First-principles data

With PET-MAD-S 1.6 (machine-learned potential), we obtain for Ca3Zn3Cd (Imm2) a bulk elastic modulus of 35 GPa.
With MACE-MPA-0 (machine-learned potential), we obtain for Ga2AlNAs2 (P3m1) a bulk elastic modulus of 72 GPa.
Calculations on Pb4CdTe5 (C2/m) with PBEsol (remark: doubtful: it relaxed to a cell whose proportions differ from the given one's by over 8%) yield a bulk elastic modulus of 47 GPa.
Calculations on CsRbNbVN4 (F-43m) with r2SCAN yield a bulk elastic modulus of 109 GPa.
Calculations on IrPTe (P2_13) with PET-OMAD-S (machine-learned potential) yield a bulk elastic modulus of 160 GPa.
With MACE-MPA-0 (machine-learned potential), we obtain for Mg4In4Sn (I4/mmm) a bulk elastic modulus of 39 GPa.
With SevenNet-0 (machine-learned potential), we obtain for Mg2Y (I4_1/amd) a bulk elastic modulus of 38 GPa.
With r2SCAN, we obtain for CaPtSi (P213) a bulk elastic modulus of 92 GPa.
With PET-OMat-S (machine-learned potential), we obtain for SnSi2Ge3 (C222_1) a bulk elastic modulus of 61 GPa.
With PET-MAD-S 1.6 (machine-learned potential), we obtain for Ag2HgGeS2Se2 (Fmm2) a bulk elastic modulus of 51 GPa.
With EAM (force field), we obtain for FePd3Cu (C2/m) a bulk elastic modulus of 170 GPa.
Calculations on Ba2La4As3N2 (I4/mmm) with PET-MAD-S 1.6 (machine-learned potential) yield a bulk elastic modulus of 63 GPa.